{"formula": "lithium orthoantimonate (Li3SbO4)", "sg": "I4/mmm", "xc": "TM", "CBM effective mass [m₀]": 0.58}
{"formula": "CdHgZn3Se5", "sg": "Imm2", "case": "+3% biaxial strain in the (001) plane, other dimensions held", "xc": "PBEsol", "remark": "doubtful: the gap is so narrow that the bands may be inverted", "CBM effective mass [m₀]": 0.03}
{"formula": "TlInCl6", "sg": "C2", "case": "(001) plane strained biaxially by -2.4%", "xc": "PBEsol+D3(BJ)", "CBM effective mass [m₀]": 0.94}
{"formula": "sodium yttrium oxide (NaYO2)", "sg": "R-3m", "xc": "r2SCAN+rVV10", "CBM effective mass [m₀]": 0.88}
{"formula": "ordered AlSb0.6As0.4", "sg": "C2", "xc": "LDA", "remark": "doubtful", "CBM effective mass [m₀]": 0.32}
{"formula": "NaMoGa2F6", "sg": "Fm-3m", "xc": "PBEsol", "CBM effective mass [m₀]": 0.50}
{"formula": "B4SbAsP2", "sg": "Pm", "xc": "AM05", "remark": "doubtful: the gap is so narrow that the bands may be inverted", "CBM effective mass [m₀]": 0.31}
{"formula": "burnt lime (CaO)", "xc": "PBEsol", "CBM effective mass [m₀]": 0.55, "observed": "CaO (phase not stated): electron mass 0.5 m_e (700 K, Hall mobility)"}
{"formula": "ordered Al1.5Ga0.5Se3", "sg": "Cm", "case": "(001) plane strained biaxially by -1.5%", "xc": "HSE06", "remark": "doubtful", "CBM effective mass [m₀]": 0.39}
{"formula": "kesterite Cu2ZnSiS4", "sg": "I-4", "xc": "r2SCAN+D3(BJ)", "CBM effective mass [m₀]": 0.25}
{"formula": "Al4GaN5", "sg": "I-4m2", "xc": "r2SCAN", "CBM effective mass [m₀]": 0.38}
{"formula": "21H-carborundum", "sg": "P3m1", "xc": "HSE06", "CBM effective mass [m₀]": 0.47, "observed": "SiC (alpha, wurtzite, P63mc): electron mass 0.6 m_e (300 K)"}
{"formula": "Sc4AlSiNO8", "sg": "P21/c", "xc": "PBEsol", "remark": "doubtful", "CBM effective mass [m₀]": 5.67}
{"formula": "SnPt2O6", "sg": "C2/m", "case": "+3% shear strain between [001] and [010]", "xc": "r2SCAN+D3(BJ)", "remark": "doubtful", "CBM effective mass [m₀]": 0.97}
{"formula": "C10H10Br4N2Pt", "sg": "C2/m", "case": "same cell size and shape as C10H10Cl4N2Pt", "xc": "HSE06+D3(BJ)", "CBM effective mass [m₀]": 2.10}
{"formula": "ordered W0.25Mo0.75Se2", "sg": "P-6m2", "xc": "GFN1-xTB (tight binding)", "remark": "doubtful: it relaxed to a cell whose proportions differ from the given one's by over 8%", "CBM effective mass [m₀]": 0.98}
{"formula": "Ge2Sn3ZnO6", "sg": "P4mm", "xc": "r2SCAN", "CBM effective mass [m₀]": 0.39}
{"formula": "CsRbBr2Cl4", "sg": "R-3m", "xc": "r2SCAN", "CBM effective mass [m₀]": 1.17}
{"formula": "Zn2MoO4", "sg": "C2/c", "xc": "PBEsol", "remark": "doubtful", "CBM effective mass [m₀]": 0.43}
{"formula": "Nb2Rh2AlSb", "sg": "I-42d", "xc": "r2SCAN", "remark": "doubtful", "CBM effective mass [m₀]": 0.20}
{"formula": "carbon diselenide (CSe2)", "sg": "Pa-3", "case": "under 1 GPa pressure", "xc": "GLLB-SC", "CBM effective mass [m₀]": 1.61}
{"formula": "SbTlF6", "sg": "R-3", "xc": "HSEsol", "CBM effective mass [m₀]": 0.93}
{"formula": "MgCN2", "sg": "R-3m", "case": "-0.5% biaxial strain in the (11-20) plane", "xc": "SCAN+rVV10", "remark": "doubtful", "CBM effective mass [m₀]": 0.93}
{"formula": "ordered Mg0.125Zn0.875O", "sg": "Cm", "case": "(100) plane strained biaxially by -0.8%", "xc": "vdW-DF-C09", "CBM effective mass [m₀]": 0.18}
{"formula": "KRhSe2", "sg": "R-3m", "case": "uniaxial ε_[0001] = +2%, ε⊥ = 0", "xc": "mBJ", "CBM effective mass [m₀]": 0.45}
{"formula": "ordered MgGe0.5Si0.5O3", "sg": "Cc", "xc": "LDA", "CBM effective mass [m₀]": 0.43}
{"formula": "La2Te2S", "sg": "R-3m", "case": "(0001) plane strained biaxially by +3%", "xc": "TASK", "CBM effective mass [m₀]": 0.88}
{"formula": "K2PdCd2Cl8", "sg": "C2/m", "xc": "PBEsol", "remark": "doubtful", "CBM effective mass [m₀]": 2.73}
{"formula": "C12H10Cl2HgN2O4", "sg": "P-1", "xc": "rVV10", "CBM effective mass [m₀]": 4.82}
{"formula": "C8H8N2O2", "sg": "C2/c", "xc": "HSE06+D3(BJ)", "CBM effective mass [m₀]": 2.35}
{"formula": "HfZr2Se6", "sg": "P-31c", "xc": "rev-vdW-DF2", "remark": "doubtful: the gap is so narrow that the bands may be inverted", "CBM effective mass [m₀]": 0.43}
{"formula": "PbCdSeTe", "sg": "P-4m2", "xc": "LDA", "CBM effective mass [m₀]": 0.25}